Simulation summary

inverse Heusler Fe2CoGe, V_{Fe}⁰ center, 4a site (0, 0, 0), Fe-rich conditions / r2SCAN meta-GGA / formation energy without structural relaxation: 0.37 eV / total moment difference (final − initial): -0.8 μ_B
SrYAgSe3 (Cmcm), (010) facet, Sr termination above 2 Se / r2SCAN+rVV10 / outward relaxation of surface Sr atoms relative to the slab center: -0.61 Å
BaCuSeF (P4/nmm), (101) surface, ending in Ba over CuF / r2SCAN meta-GGA / outward relaxation of surface Ba atoms relative to the slab center: -0.14 Å
ordered Hf0.5Zr0.5O2 (Pc), Y_{Hf}-Ti_{Hf} associate, compositionally ordered alloy / HSE06 hybrid DFT (remark: the host may rearrange around Ti_Hf–Y_Hf(+1); the host may rearrange around Ti_Hf(+2); the host may rearrange around Y_Hf(+1)) / complex binding energy (Fermi level at the host's own trapped hole's level, energy released on pairing): 0.12 eV
SnS (P2_12_12_1), (010) facet, a half-occupied layer of Sn termination above Sn / r2SCAN+rVV10 / energy of filled surface states above the top of the valence band: 0.16 eV / depth of empty surface states below the conduction band minimum: 0.11 eV / mean in-plane tensile surface stress: 0.0 N/m
K2ReOCl5 (Pnma), (011) surface, ending in KCl over Cl and O / r2SCAN+rVV10 / outward relaxation of surface Cl atoms relative to the slab center: 0.05 Å / outward relaxation of surface K atoms relative to the slab center: -0.24 Å
zinc-blende CdTe (F-43m), Ag on Cd's site next to Na on Cd's site / HSE06 hybrid DFT / metastable trap level Et − Ev (0/-): 0.66 eV / metastable trap depth Ec − Et (0/-): 0.85 eV / metastable trap level Et − Ev (-/2-): 0.59 eV / metastable trap depth Ec − Et (-/2-): 0.92 eV
BaMgRhIn3 (Pmma), V_{Rh}⁰ center, Rh-rich chemical potentials / r2SCAN meta-GGA / defect formation enthalpy ΔHf: 1.59 eV
YPd2Bi (Fm-3m), (100) facet, 2 Pd termination above YBi / r2SCAN meta-GGA / E_vac − EF: 4.24 eV
Ba2InNbO6 (Fm-3m), N_{O} center, in the growth environment that most promotes this defect / r2SCAN with HSE06 band edges (remark: further charges may be stable) / formation energy with the Fermi level at midgap: 2.00 eV
L21 Ni2TiSn, (100) facet, a half-occupied layer of Ni termination above TiSn / r2SCAN meta-GGA / E_vac − EF: 4.44 eV
AlTaO4 (I4_1md), V_{Al} center, in the growth environment that most promotes this defect / r2SCAN with HSE06 band edges / E_form at the VBM (q = +3): 4.80 eV / E_form at the VBM (q = +2): 4.60 eV / E_form at the VBM (q = +1): 5.36 eV / E_form at the VBM (q = 0): 5.94 eV / E_form at the VBM (q = -2): 7.60 eV / E_form at the VBM (q = -3): 8.61 eV